{"compound": "YGa", "space_group": "Cmcm", "method": "DFT-PBEsol", "density of states N(E) averaged over approximately EF ± 0.2 eV [states/eV per atom]": 0.858}
{"compound": "ordered Cs0.5K0.5HS", "space_group": "Pm", "system": "under biaxial strain of +2% in the (100) plane", "method": "DFT-r2SCAN", "mean atomic volume [Å³ per atom]": 28.2}
{"compound": "MoPt3", "space_group": "Pmmn", "method": "DFT-PBEsol", "heat of formation [eV per atom]": -0.31}
{"compound": "V3Te", "space_group": "Pm-3m", "method": "MS0", "mean atomic volume [Å³ per atom]": 14.9}
{"compound": "InGa5B2P8", "space_group": "R3m", "method": "DFT-HSE06", "calculated minimum direct energy gap [eV]": 0.780, "hole eff. mass (directional harmonic avg.) [m₀]": 0.359}
{"compound": "dinickel germanide (Ni2Ge)", "space_group": "P63/mmc", "system": "(0001)-plane biaxial strain: +2%, cell clamped out of plane", "method": "DFT-PBEsol", "remark": "without LO-TO splitting", "top zone-centre optical mode [1/cm]": 266}
{"compound": "ZrTiNbN3", "space_group": "P312", "method": "SCAN", "calculated band-gap energy [eV]": 0.00}
{"compound": "NiC2N2SeS", "space_group": "Cm", "method": "optB86b-vdW", "largest local spin magnetic moment μ_spin [μ_B]": 1.270}
{"compound": "Pd5Ge", "space_group": "C2/m", "system": "constrained to the Ni5Ge lattice", "method": "DFT-PBEsol", "density of states N(E) averaged over approximately EF ± 0.2 eV [states/eV per atom]": 0.566}
{"compound": "ordered CuIn0.5Al0.5O2", "space_group": "C2/m", "method": "DFT (LDA)", "calculated band-gap energy [eV]": 0.95}
{"compound": "sodium tetraiodoaluminate (NaAlI4)", "space_group": "I-4", "method": "SG4", "remark": "doubtful: it relaxed to a cell whose proportions differ from the given one's by over 8%; without LO-TO splitting", "top zone-centre optical mode [1/cm]": 335}
{"compound": "RbCa2Cl5", "space_group": "Immm", "system": "external pressure of 3 GPa", "method": "SCAN+rVV10", "mean atomic volume [Å³ per atom]": 24.4}
{"compound": "rhombohedral lanthanum gallate", "system": "under biaxial strain of +1.2% in the (0001) plane", "method": "DFT-r2SCAN", "strain perpendicular to the (0001) plane [%]": -0.745}
{"compound": "InAl5N6", "space_group": "R3", "method": "PET-OMAD-S (machine-learned potential)", "mean atomic volume [Å³ per atom]": 11.2}
{"compound": "CsMgSb", "space_group": "P4/nmm", "method": "DD-r²SCANH", "calculated minimum direct energy gap [eV]": 1.767}
{"compound": "Co3Cu", "space_group": "P4/mmm", "method": "DFT-HSE06", "remark": "doubtful: the run may have ended in a false, metastable or unconverged electronic or spin state", "B0 [GPa]": 150}